{"formula": "SrNiAuCd", "sg": "R3m, no. 160", "case": "+4.5% biaxial strain parallel to (11-20)", "xc": "r2SCAN", "lattice constant a [Å]": 4.654, "lattice constant c [Å]": 16.45, "density [g/cm³]": 7.686, "mean distance to the nearest neighbour [Å]": 2.726, "shortest distance from Sr to its first shell of neighbours [Å]": 3.036, "longest distance from Sr to its first shell of neighbours [Å]": 3.822}
{"formula": "MoTeS4", "sg": "P2/m, no. 10", "xc": "LDA", "magnetic moment [μB/atom]": 0.1}
{"formula": "Mg2ZnCdSe4", "sg": "Cm, no. 8", "xc": "PBEsol", "hole mass (harmonic mean over directions) [m_e]": 0.365, "shear modulus (Hill average) [GPa]": 17.30, "Young's modulus (Hill average) [GPa]": 46.73, "highest zone-centre vibration of the computed cell [cm⁻¹]": 293.2, "energy of mixing from MgCdSe2 and MgZnSe2 in the Cm structure [meV/atom]": 5.401, "Poisson's ratio (Hill average)": 0.350}
{"formula": "TiMoSi", "sg": "P4/nmm, no. 129", "xc": "HSE06", "remark": "doubtful: the cell is unstable against strain in DFT", "elastic constant C11 [GPa]": 203.8, "elastic constant C12 [GPa]": 256.6, "elastic constant C13 [GPa]": 101.0, "elastic constant C33 [GPa]": 403.3, "elastic constant C44 [GPa]": 63.03}
{"formula": "CoNi2In3", "sg": "P4/mmm, no. 123", "xc": "PET-OMat-S (machine-learned potential)", "elastic constant C44 [GPa]": 61.50, "Poisson's ratio (Hill average)": 0.352, "longitudinal speed of sound in a polycrystal [km/s]": 4.204, "transverse speed of sound in a polycrystal [km/s]": 2.010, "elastic Debye temperature [K]": 269.9}
{"formula": "Ti2Sn", "sg": "P63/mmc, no. 194", "case": "-1.5% biaxial strain parallel to (0001)", "xc": "PBEsol", "lowest optical phonon at the zone centre (negative if imaginary) [cm⁻¹]": 45.94}
{"formula": "NiGa2O4", "sg": "P-3m1, no. 164", "xc": "HSE06", "largest spin moment on one atom [μB]": 1.754}
{"formula": "InTlAl3Sb5", "sg": "Imm2, no. 44", "xc": "TM", "remark": "doubtful: it includes the strain energy of another functional's geometry", "formation energy [eV/atom]": 0.0}